Computed values

[PBE] ordered Sn0.25Si0.25Ge0.5 in I-42d, no. 122, (110) slab, 6.3 Å film, hydrogen-capped: ionization energy = 4.7 eV
[vdW-DF-cx] tetragonal OSn, isolated sheet, 2 layers: ionization energy = 4.7 eV; vs experiment: OSn (P4/nmm): ionisation energy = 4.65 eV (film, p-type, measured in air, photoelectron spectroscopy in air)
[LDA] Tl2ZnGeSe4 in I-42m, (100) surface, 11.9 Å film: ionization energy = 5.7 eV
[HSE06] TeO2 in P43212, (100) surface, 9.6 Å film: ionization energy = 6.5 eV
[r2SCAN] sinoite (N2OSi2), (110) slab, 9.4 Å film: ionization energy = 7.0 eV
[LDA] SSeW in R3m, no. 160, isolated sheet, 2 layers (remark: doubtful): ionization energy = 5.5 eV
[r2SCAN] wurtzite InN in P63mc, (10-10) surface, 6.2 Å film: ionization energy = 5.3 eV
[LDA] Bi2GeTe4 in R-3m, no. 166, isolated sheet, 2 layers: ionization energy = 5.1 eV
[revPBE] CdS2Se2Zn3 in P3m1, no. 156, (11-20) slab, 8.0 Å film: ionization energy = 5.8 eV
[LDA] CdCl6Hf in R3, no. 146, isolated sheet, 3 layers (remark: doubtful: the reference from which the result counts may be unsound): ionization energy = 8.1 eV
[PBEsol] 4H-SZn, (11-20) slab, 7.6 Å film: ionization energy = 6.2 eV; vs experiment: SZn (phase not stated): ionisation energy = 7.6 eV
[HSE06] Bi2Te3, isolated sheet: ionization energy = 5.9 eV